Simulation summary

* Ta-W-Mo compound TaWMo (I4mm), (100) surface, 12.7 Å film: EAM (force field) surface energy 2.64 J/m²
* Cs2TlCl5 (cesium thallium chloride) (I4mm), (100) surface, 7.7 Å film: r2SCAN+SOC (remark: doubtful: it includes the strain energy of another functional's geometry) surface energy 0.10 J/m²
* Sr2AlGeAs (P21/m), (100) surface, 14.6 Å film: optB86b-vdW (remark: doubtful: it includes the strain energy of another functional's geometry) surface energy 0.48 J/m²
* ilmenite-type NaMnCl3(0001) slab, 12.3 Å film: DFT (LDA) (remark: doubtful: it includes the strain energy of another functional's geometry) surface energy 0.14 J/m²
* CaSn2Se3 (C2/m), (010) surface, 19.0 Å film: r2SCAN+rVV10 surface energy 0.60 J/m²
* Ti2RhSi2 (P4/mbm), (100) surface, 12.2 Å film: DFT-r2SCAN surface energy 2.35 J/m²
* α′-Ag3In(111) slab (Pm-3m), 9.6 Å film: DFT-r2SCAN surface energy 0.71 J/m²
* W-Mo compound W6Mo (I4/mmm), (100) surface, 4.7 Å film: EAM (force field) surface energy 2.92 J/m²